formula, symmetry, case, functional, remark, result, experiment
SrCu2SiSe2Te2, C2, -, GGA-PBEsol, -, frequency of the lowest Γ-point optical mode (negative values denote imaginary frequencies) 44.42 cm^-1, -
sulfuryl chloride (SO2Cl2), Fdd2, 4 GPa, rVV10, -, frequency of the lowest Γ-point optical mode (negative values denote imaginary frequencies) -54.66 cm^-1, -
YCo2Zn, R3m, -, r2SCAN meta-GGA, doubtful, frequency of the lowest Γ-point optical mode (negative values denote imaginary frequencies) 106.2 cm^-1, -
intermetallic Au3Cu, I4/mmm, "biaxial ε∥ = -1.2%, (100) plane", r2SCAN meta-GGA, -, frequency of the lowest Γ-point optical mode (negative values denote imaginary frequencies) 75.80 cm^-1, -
magnesium copper indium sulfide MgCu2In2S5, Cm, -, GGA-PBEsol, -, frequency of the lowest Γ-point optical mode (negative values denote imaginary frequencies) 45.56 cm^-1, -
O1-NiO2, P-3m1, +4.5% shear strain between [11-20] and [0001], LDA+U, doubtful: it relaxed to a cell whose proportions differ from the given one's by over 8%, frequency of the lowest Γ-point optical mode (negative values denote imaginary frequencies) 549.6 cm^-1, -
intermetallic LaZnAl, Imm2, -, r2SCAN meta-GGA, -, frequency of the lowest Γ-point optical mode (negative values denote imaginary frequencies) 69.05 cm^-1, -
lead cadmium tin telluride PbCdSnTe3, P3m1, -, PET-OMAD-S (machine-learned potential), -, frequency of the lowest Γ-point optical mode (negative values denote imaginary frequencies) 51.09 cm^-1, -
gallium titanium oxide GaTiO, P4/nmm, -, HSE06 hybrid DFT, -, frequency of the lowest Γ-point optical mode (negative values denote imaginary frequencies) 100.6 cm^-1, -
IrNiSi2, Pmm2, -, GGA-PBEsol, -, frequency of the lowest Γ-point optical mode (negative values denote imaginary frequencies) 128.1 cm^-1; e-ph coupling constant 0.514; average distance an electron travels between collisions at 300 K 8.405 nm, -
magnesium cadmium telluride Mg3CdTe4, P-4m2, -, SG4, -, frequency of the lowest Γ-point optical mode (negative values denote imaginary frequencies) 35.59 cm^-1, -
Al3InSb2As2, Cm, "under biaxial strain of +1.6% in the (010) plane, other dimensions fixed", PET-MAD-S 1.6+D3(BJ) (machine-learned potential), -, frequency of the lowest Γ-point optical mode (negative values denote imaginary frequencies) 44.20 cm^-1, -
intermetallic Ba2RuRhSn2, P-4m2, lattice fixed to that of Ba2RuRhGe2, GGA-PBEsol, -, frequency of the lowest Γ-point optical mode (negative values denote imaginary frequencies) 55.65 cm^-1, -
silver cadmium indium oxide AgCd2InO4, I-42m, -, r2SCAN meta-GGA, -, frequency of the lowest Γ-point optical mode (negative values denote imaginary frequencies) 42.02 cm^-1, -
CaO3, Aea2, +1% biaxial strain in the (001) plane, r2SCAN meta-GGA, -, frequency of the lowest Γ-point optical mode (negative values denote imaginary frequencies) 88.36 cm^-1; average ε∞ 2.994; isotropically averaged refractive index n(λ → ∞) 1.730, -
Cs2HgSiSe4, I-42m, -, PBEsol+D3, -, frequency of the lowest Γ-point optical mode (negative values denote imaginary frequencies) 36.10 cm^-1, -
cesium nitrate (CsNO3), Pmmn, "biaxial ε∥ = +2%, (100) plane", r2SCAN meta-GGA, -, frequency of the lowest Γ-point optical mode (negative values denote imaginary frequencies) 43.59 cm^-1; average ε∞ 2.366; isotropically averaged refractive index n(λ → ∞) 1.538, "unstrained CsNO3 (hexagonal, P31): refractive index = 1.55"
Ga2AlNAs2, Imm2, -, PET-MAD-S 1.6 (machine-learned potential), -, frequency of the lowest Γ-point optical mode (negative values denote imaginary frequencies) 74.82 cm^-1, -
Zn3BeS3Te, P3m1, -, GGA-PBEsol, -, frequency of the lowest Γ-point optical mode (negative values denote imaginary frequencies) 38.20 cm^-1, -
intermetallic Co3Ni, Pm-3m, 3 GPa, HSE06 hybrid DFT, -, frequency of the lowest Γ-point optical mode (negative values denote imaginary frequencies) 197.3 cm^-1, -
Ca3GaO, Pm-3m, +1.6% biaxial strain in the (001) plane, HSE06 hybrid DFT, doubtful, frequency of the lowest Γ-point optical mode (negative values denote imaginary frequencies) 105.8 cm^-1, -
scandium silver sulfide ScAgS2, P3m1, -, GGA-PBEsol, -, frequency of the lowest Γ-point optical mode (negative values denote imaginary frequencies) 60.81 cm^-1; average ε∞ 8.895; isotropically averaged refractive index n(λ → ∞) 2.982, -
CaCo2SiPb, I4mm, -, GGA-PBEsol, -, frequency of the lowest Γ-point optical mode (negative values denote imaginary frequencies) 116.1 cm^-1, -
α-GeTe, R3m, +2% uniaxial strain along [11-20], r2SCAN meta-GGA, -, frequency of the lowest Γ-point optical mode (negative values denote imaginary frequencies) 91.59 cm^-1; orientation-averaged phonon thermal conductivity at 300 K 3.032 W/(m K); lattice thermal conductivity perpendicular to the c axis at 300 K 3.697 W/(m K); κph ∥ c at 300 K 1.702 W/(m K); isotropic average of the lattice thermal conductivity tensor at 300 K in the absence of isotopic disorder 3.106 W/(m K), "unstrained GeTe (R3m): thermal conductivity = 7 W/(m K) (300 K), thermal conductivity = 4.4 W/(m K), thermal conductivity = 2.04 W/(m K) (lattice part)"
Co2AlSi2, P-3m1, +1.5% biaxial strain in the (10-10) plane, PET-OMat-S (machine-learned potential), -, frequency of the lowest Γ-point optical mode (negative values denote imaginary frequencies) 187.6 cm^-1, -
magnesium tin zinc oxide MgSnZn3O5, Imm2, -, SevenNet-l3i5 (machine-learned potential), -, frequency of the lowest Γ-point optical mode (negative values denote imaginary frequencies) -39.38 cm^-1, -
In2GaBBi2Sb2, Pmm2, -, GGA-PBEsol, -, frequency of the lowest Γ-point optical mode (negative values denote imaginary frequencies) 30.40 cm^-1, -
intermetallic Co2PdPt5, I4/mmm, -, GGA-PBEsol, -, frequency of the lowest Γ-point optical mode (negative values denote imaginary frequencies) 60.99 cm^-1, -
intermetallic TiFeCuIn, F-43m, -, GGA-PBEsol, not the ground state, frequency of the lowest Γ-point optical mode (negative values denote imaginary frequencies) 154.8 cm^-1, -
titanium manganese rhodium germanide TiMnRhGe, F-43m, "biaxial ε∥ = +1.6%, (001) plane", MACE-MPA-0 (machine-learned potential), -, frequency of the lowest Γ-point optical mode (negative values denote imaginary frequencies) 174.1 cm^-1, -
Mg2CuIn, Cmmm, -, PET-OMat-S (machine-learned potential), -, frequency of the lowest Γ-point optical mode (negative values denote imaginary frequencies) -44.33 cm^-1, -
strontium metavanadate (SrV2O6), C2/m, "biaxial ε∥ = +1.6%, (010) plane", GGA-PBEsol, -, frequency of the lowest Γ-point optical mode (negative values denote imaginary frequencies) 82.42 cm^-1; average ε∞ 4.882; isotropically averaged refractive index n(λ → ∞) 2.209, -